Computed values

Ba2CaTe3 in P-3m1; DFT (r2SCAN); compression modulus 33 GPa
Cr2Fe5Pd3 in P2/m, shear strain of +3.38% between the [001] and [010] directions; PBEsol+DMFT (remark: doubtful: the cells may differ in a second way, such as a distortion that only some of them made, so their differences needn't come from the stated change); largest long-lived d-shell local moment in the paramagnetic state 2.726 Bohr magnetons; maximum instantaneous local moment of a d shell 3.229 Bohr magnetons
ZrSi5N8 in F-43m, lattice fixed to that of GeSi5N8; GLLB-SC; electron effective mass 0.56 m_e
Heusler TiRu2Ga in Fm-3m; LDA (VWN); density of electronic states g(E) within roughly 0.2 eV on either side of the Fermi level 0.889 states/eV per atom; ⟨vF⟩ 3.345 10⁵ m/s
C4H6N6Se3 in C2/c; r2SCAN+rVV10; E_form 0.0 eV atom⁻¹
Zr4BN3 in Pm-3m, at 6 GPa; r2SCAN+SOC; V/N 12 Å3/atom
Sn3HfSSe7 in Cm, uniaxial ε_[010] = +1%, ε⊥ = 0; hybrid DFT (HSE06); calculated band gap 0.6 eV
ZnIrBr6 in P-3; PET-OMAD-S (machine-learned potential); compression modulus 13 GPa
Sc2In2GaN5 in R-3m; DFT (r2SCAN); E_form -0.8 eV atom⁻¹
ZrSnS2Se2 in C2/m; hybrid DFT (HSE06) (remark: doubtful: it includes the strain energy of another functional's geometry); E_form -0.9 eV atom⁻¹
Pb3Sn3S2Se4 in P-3m1; DFT (r2SCAN); C44 46.60 GPa; isotropic Poisson ratio (VRH) 0.260; polycrystalline longitudinal sound velocity 3.715 km s⁻¹; polycrystalline transverse sound velocity 2.117 km s⁻¹; Debye temperature (elastic) 232.2 K
ZrNi2Hg3 in P6/mmm; PET-OMat-S (machine-learned potential); C44 46.02 GPa; isotropic Poisson ratio (VRH) 0.378; polycrystalline longitudinal sound velocity 3.563 km s⁻¹; polycrystalline transverse sound velocity 1.579 km s⁻¹; Debye temperature (elastic) 199.2 K
Ti2MoNi in P4/mmm; DFT (r2SCAN); V/N 15 Å3/atom
SrMgAl4 in P6/mmm; rSCAN; density of electronic states g(E) within roughly 0.2 eV on either side of the Fermi level 0.471 states/eV per atom
high-pressure clinoenstatite (MgSiO3); revTPSS; photon energy at which the absorption coefficient reaches 10 μm⁻¹ 6.542 eV; reflectance at 589 nm 7.042 %; index of refraction at 589 nm 1.722; absorption index k at 589 nm 0.000; index of refraction at 193 nm 1.995; absorption index k at 193 nm 0.140 [experimental value: MgSiO3 (phase not stated): refractive index = 1.65 (at 589 nm)]
Na2RuBr6 in R-3; hybrid DFT (HSE06); largest on-site spin moment 1.679 Bohr magnetons